{"formula": "GaMe3 adsorbed on chlorinated rutile TiO2(110), with 2.6 terminal Cl and 2.6 bridging Cl per nm²", "case": "coverage 0.87 per nm², reacted: split into GaCH3 (on Cl and O) and C2H6 (unbound), 2 Ga-C bonds opened and 1 C-C bond formed", "xc": "r2SCAN+rVV10", "remark": "not checked against measurements; electrons probably enter the slab's conduction band, so it's sensitive to the cell and method; depends on the slab's thickness; other products may be lower", "energy change on reactive adsorption of the gas-phase molecule (negative if exothermic) [eV]": -2.72}
{"formula": "SF4 on unpassivated NiAl(110)", "case": "coverage 1.08 per nm², reacted: split into S (on Al and Ni), 2 × F (on Al and Ni) and 2 × F (on Al), 4 S-F bonds opened", "xc": "vdW-DF2", "remark": "the same calculation in r2SCAN+rVV10 missed its lab check; other products may be lower", "energy change on reactive adsorption of the gas-phase molecule (negative if exothermic) [eV]": -9.37}
{"formula": "SiH2Cl2/β-Ga2O3(010) (clean surface)", "case": "coverage 0.73 per nm², reacted: split into SiH2 (on O) and 2 × Cl (on Ga), 2 Si-Cl bonds opened", "xc": "ωB97M-V//r2SCAN+rVV10", "remark": "not checked against measurements; the surface is metastable, as it has a lower form; other products may be lower", "energy change on reactive adsorption of the gas-phase molecule (negative if exothermic) [eV]": -4.17}
{"formula": "AsH3 adsorbed on bare Ru(0001)", "case": "coverage 0.99 per nm², reacted: split into As (on Ru) and 3 × H (on Ru), 3 As-H bonds opened", "xc": "vdW-DF2", "remark": "the same calculation in r2SCAN+rVV10 missed its lab check; other products may be lower", "energy change on reactive adsorption of the gas-phase molecule (negative if exothermic) [eV]": -3.01}
{"formula": "SOCl2 adsorbed on bare CoSi2(111), ending in a Si-Co-Si trilayer", "case": "coverage 0.91 per nm², reacted: split into SO (on Co and Si) and 2 × Cl (on Co and Si), 2 S-Cl bonds opened", "xc": "r2SCAN+rVV10", "remark": "not checked against measurements; other products may be lower", "energy change on reactive adsorption of the gas-phase molecule (negative if exothermic) [eV]": -5.22}
{"formula": "HCl adsorbed on W(110), with half a layer of O in threefold hollows (2×1)", "case": "coverage 0.88 per nm², reacted: split into Cl (on W) and H (on W), 1 Cl-H bond opened", "xc": "rev-vdW-DF2", "remark": "not checked against measurements; other products may be lower", "energy change on reactive adsorption of the gas-phase molecule (negative if exothermic) [eV]": -1.97}
{"formula": "thiophene adsorbed on bare θ-TaN(0001), ending in Ta", "case": "coverage 1.12 per nm², reacted: split into 2 × C2H2 (on Ta) and S (on Ta), 1 C-C and 2 S-C bonds opened", "xc": "vdW-DF2", "remark": "the same calculation in r2SCAN+rVV10 missed its lab check; the surface is metastable, as it has a lower form; other products may be lower", "energy change on reactive adsorption of the gas-phase molecule (negative if exothermic) [eV]": -8.19}
{"formula": "MeSH adsorbed on Mo(110), with half a layer of O in threefold hollows (2×1)", "case": "coverage 0.89 per nm², reacted: split into CH3S (on Mo) and H (on Mo), 1 S-H bond opened", "xc": "vdW-DF2", "remark": "not checked against measurements; other products may be lower", "energy change on reactive adsorption of the gas-phase molecule (negative if exothermic) [eV]": -1.37}
{"formula": "SiH2 adsorbed on the amorphous SiO2 surface carrying 4.1 OH per square nanometre", "case": "coverage 0.69 per nm², reacted: its Si on 1 O and 1 Si, inserted into a surface bond, and in the surface 1 Si-O bond opened", "xc": "RPBE-D3//r2SCAN+rVV10", "remark": "the same calculation in r2SCAN+rVV10 missed its lab check; one small patch, and a learned potential made the glass; the surface is metastable, as it has a lower form; other products may be lower", "energy change on reactive adsorption of the gas-phase molecule (negative if exothermic) [eV]": -2.92}
{"formula": "adsorbed HCl on bare amorphous HfO2", "case": "coverage 0.84 per nm², reacted: split into Cl (on Hf) and H (on O), 1 Cl-H bond opened", "xc": "RPBE-D3//r2SCAN+rVV10", "remark": "not checked against measurements; one small patch, and a learned potential made the glass; other products may be lower", "energy change on reactive adsorption of the gas-phase molecule (negative if exothermic) [eV]": -2.21}
{"formula": "BCl3 on a GaN(0001) slab with OH on three out of four top Ga atoms and H2O on the others", "case": "coverage 0.95 per nm², reacted: split into BOHCl2 (with OH from the surface, unbound) and Cl (on Ga), 1 B-Cl bond opened", "xc": "ωB97M-V//r2SCAN+rVV10", "remark": "not checked against measurements; the slab has an unscreened polarization field; the surface is metastable, as it has a lower form; other products may be lower", "energy change on reactive adsorption of the gas-phase molecule (negative if exothermic) [eV]": -1.91}
{"formula": "H2S adsorbed on bare Ge(111), with adatoms and rest atoms (2×2)", "case": "coverage 0.60 per nm², reacted: split into SH (on Ge) and H (on Ge), 1 S-H bond opened", "xc": "RPBE-D3//r2SCAN+rVV10", "remark": "the same calculation in r2SCAN+rVV10 missed its lab check; other products may be lower", "energy change on reactive adsorption of the gas-phase molecule (negative if exothermic) [eV]": -1.46}
{"formula": "SF4 adsorbed on the amorphous Al2O3 surface carrying 7.2 OH per square nanometre", "case": "coverage 0.90 per nm², reacted: split into SOF2 (with O from the surface, unbound), HF (with H from the surface, unbound) and F (on Al), 2 S-F bonds opened", "xc": "rev-vdW-DF2//r2SCAN+rVV10", "remark": "not checked against measurements; one small patch, and a learned potential made the glass; the surface is metastable, as it has a lower form; other products may be lower", "energy change on reactive adsorption of the gas-phase molecule (negative if exothermic) [eV]": -2.72}
{"formula": "hexafluorobutadiene adsorbed on Si0.5Ge0.5(100)-(2×1), with one H on each dimer atom", "case": "coverage 0.82 per nm², reacted: 1 of its C on 1 Ge, 1 of its C on 1 Si, inserted into a surface bond, and in the surface 1 Ge-Si bond opened", "xc": "rev-vdW-DF2//r2SCAN+rVV10", "remark": "not checked against measurements; one random arrangement of the alloy; other products may be lower", "energy change on reactive adsorption of the gas-phase molecule (negative if exothermic) [eV]": -0.86}
{"formula": "SiCl4 on the bare (001) surface of TiSi2 in the C54 structure", "case": "coverage 0.64 per nm², reacted: split into SiCl3 (on Si and Ti) and Cl (on Ti), 1 Si-Cl bond opened", "xc": "r2SCAN+rVV10", "remark": "not checked against measurements; the thin slab distorts; the surface is metastable, as it has a lower form; other products may be lower", "energy change on reactive adsorption of the gas-phase molecule (negative if exothermic) [eV]": -2.83}
{"formula": "SiCl4 adsorbed on hydroxylated tetragonal SrTiO3(001), SrO-terminated, with 3.3 OH bridging two Sr and 3.3 lattice OH per nm²", "case": "coverage 0.83 per nm², reacted: split into SiCl3 (on O and Sr) and Cl (on Sr), 1 Si-Cl bond opened", "xc": "ωB97M-V//r2SCAN+rVV10", "remark": "not checked against measurements; the real surface's reconstruction is left out; the surface is metastable, as it has a lower form; other products may be lower", "energy change on reactive adsorption of the gas-phase molecule (negative if exothermic) [eV]": -3.29}
{"formula": "TMIn adsorbed on the clean Al(111) surface", "case": "coverage 0.91 per nm², reacted: split into InC2H6 (on Al) and CH3 (on Al), 1 In-C bond opened", "xc": "vdW-DF2", "remark": "the same calculation in r2SCAN+rVV10 missed its lab check; other products may be lower", "energy change on reactive adsorption of the gas-phase molecule (negative if exothermic) [eV]": -1.02}
{"formula": "F2 adsorbed on F-terminated Si(100)-(2×1) with one F per dimer atom", "case": "coverage 0.85 per nm², reacted: split into 2 × F (on Si), 1 F-F bond opened", "xc": "HSE06-D3//r2SCAN+rVV10", "remark": "not checked against measurements; other products may be lower", "energy change on reactive adsorption of the gas-phase molecule (negative if exothermic) [eV]": -8.24}
{"formula": "SiMe3Cl adsorbed on amorphous InGaZnO4 with 6.9 OH per nm²", "case": "coverage 0.86 per nm², reacted: split into SiC3H9 (on O) and Cl (on In), 1 Si-Cl bond opened", "xc": "rev-vdW-DF2//r2SCAN+rVV10", "remark": "not checked against measurements; one small patch, and a learned potential made the glass; the surface is metastable, as it has a lower form; other products may be lower", "energy change on reactive adsorption of the gas-phase molecule (negative if exothermic) [eV]": -1.55}
{"formula": "Ta(NtBu)(NEt2)3 adsorbed on bare monoclinic ZrO2(-111)", "case": "coverage 0.56 per nm², reacted: split into TaC12H29N3 (on O and Zr) and C4H10N (on Zr), 1 Ta-N bond opened", "xc": "ωB97M-V//r2SCAN+rVV10", "remark": "not checked against measurements; other products may be lower", "energy change on reactive adsorption of the gas-phase molecule (negative if exothermic) [eV]": -3.19}
{"formula": "AlEt3 adsorbed on hydroxylated rutile SnO2(110), with 4.7 terminal OH and 4.7 bridging OH per nm²", "case": "coverage 0.78 per nm², reacted: split into AlC4H10 (on O) and C2H6O (with OH from the surface, unbound), 1 Al-C bond opened", "xc": "RPBE-D3//r2SCAN+rVV10", "remark": "not checked against measurements; electrons probably enter the slab's conduction band, so it's sensitive to the cell and method; depends on the slab's thickness; counts from the monomer, though the vapour can be largely dimers; other products may be lower", "energy change on reactive adsorption of the gas-phase molecule (negative if exothermic) [eV]": -2.09}
{"formula": "trisilylamine adsorbed on bare TiN(100)", "case": "coverage 0.86 per nm², reacted: its N on 1 Ti, 2 of its Si on 1 N, 4 of its H on 1 Ti, rearranged, and in the adsorbate 1 Si-H bond opened and 1 Si-H bond formed", "xc": "vdW-DF2", "remark": "the same calculation in r2SCAN+rVV10 missed its lab check; other products may be lower", "energy change on reactive adsorption of the gas-phase molecule (negative if exothermic) [eV]": -0.87}
{"formula": "XeF2(ads) on clean Ti(0001)", "case": "coverage 0.84 per nm², reacted: split into Xe (unbound) and 2 × F (on Ti), 2 Xe-F bonds opened", "xc": "r2SCAN+rVV10", "remark": "this method missed its lab check; the slab's magnetism is unchecked; the slab's magnetism is probably much exaggerated", "energy change on reactive adsorption of the gas-phase molecule (negative if exothermic) [eV]": -10.19}
{"formula": "TiCl4 on the pristine bixbyite Y2O3 (111) surface", "case": "coverage 0.52 per nm², reacted: split into TiCl3 (on O) and Cl (on Y), 1 Ti-Cl bond opened", "xc": "RPBE-D3//r2SCAN+rVV10", "remark": "not checked against measurements; other products may be lower", "energy change on reactive adsorption of the gas-phase molecule (negative if exothermic) [eV]": -3.35}